compound; space group; case; functional; remark; top optical phonon [cm⁻¹]
Hf3 Zn1; Pmm2, no. 25; -; DFT-PBE; without LO-TO splitting; 152
hexagonal HfB2; -; +3% uniaxial strain along [0001]; DFT-PBEsol; without LO-TO splitting; 846